DFT results

Task: estimate the PET-OMAD-S+D3(BJ) (machine-learned potential) result for a neutral Hg-on-Zn antisite defect (site 1 of 5) in Zn5HgSe6 (P1, no. 1) (24-atom cell, μi = μi(pure element)).
Answer: E_f 1.03 eV

Q: What does r²SCAN give for a neutral vacancy on the Sc sublattice in GaScMg (P31m, no. 157) (27-atom cell, μi = μi(pure element))?
A: The E_f is 2.83 eV.

Task: estimate the SevenNet-l3i5 (machine-learned potential) result for a neutral As vacancy (site 5 of 5) in Ga4Al2PAs5 (Pm) (24-atom cell, from the pure elements).
Answer: E_f 3.43 eV

Q: What does SevenNet-0 (machine-learned potential) give for a neutral vacancy on the K sublattice in IrKS2 (R-3m, no. 166) (28-atom cell, μi = μi(pure element))?
A: The E_f is 1.00 eV.

Q: What does PBEsol give for a neutral vacancy on the S sublattice (next to 3 In and 1 Sn) in In4SnMnS8 (R3m, no. 160) (28-atom cell, μi = μi(pure element)) (remark: not the ground state)?
A: The E_f is 1.81 eV.

Q: What does r²SCAN give for a neutral vacancy on the Ge sublattice (site 6 of 6) in Ge6SiC (P1, no. 1) (32-atom cell, μi = μi(pure element)) (remark: doubtful: it includes the strain energy of another functional's geometry)?
A: The E_f is 1.46 eV.

Q: What does PBEsol give for a neutral As interstitial in In4Ga3PAs6 (P1) (28-atom cell, from the pure elements)?
A: The E_f is 2.44 eV.

Q: What does r²SCAN give for a neutral Se vacancy (site 2 of 5) in Cd3Zn3SSe5 (P3m1) (36-atom cell, from the pure elements)?
A: The E_f is 3.34 eV.

Task: estimate the MACE-MPA-0 (machine-learned potential) result for a neutral Ga vacancy (next to 3 As and 1 Sb) in Ga4PAs2Sb (Pm) (32-atom cell, from the pure elements).
Answer: E_f 1.62 eV

Q: What does r²SCAN+D3(BJ) give for a neutral Mo-on-Ti antisite defect in Mo3TiS6Se2 (Pmm2, no. 25) (48-atom cell, μi = μi(pure element))?
A: The E_f is 0.70 eV.

Task: estimate the r²SCAN result for a neutral vacancy on the Mn sublattice (site 1 of 3) in Co6FeMn5 (Cmmm, no. 65) (36-atom cell, μi = μi(pure element)).
Answer: E_f 2.90 eV

Task: estimate the r²SCAN result for a neutral Cs-on-K antisite defect in ScK2CsP2O8 (P-3m1, no. 164) (28-atom cell, μi = μi(pure element)).
Answer: E_f 0.64 eV

Q: What does PET-MAD-S 1.6 (machine-learned potential) give for a neutral vacancy on the Pt sublattice in Zn9Pt2Sc3 (C2/m, no. 12) (28-atom cell, μi = μi(pure element))?
A: The E_f is 2.57 eV.

Q: What does PET-OMat-S (machine-learned potential) give for a neutral B vacancy in BaGa2B2O7 (Cmcm) (24-atom cell, from the pure elements)?
A: The E_f is 10.43 eV.

Task: estimate the HSE06 result for a neutral vacancy on the Te sublattice in Y2O2Te (I4/mmm, no. 139) (25-atom cell, μi = μi(pure element)) (remark: doubtful: it includes the strain energy of another functional's geometry).
Answer: E_f 3.89 eV

Q: What does PBEsol give for a neutral vacancy on the S sublattice (site 2 of 3) in Y6BS5 (C2/m, no. 12) (36-atom cell, μi = μi(pure element))?
A: The E_f is 4.53 eV.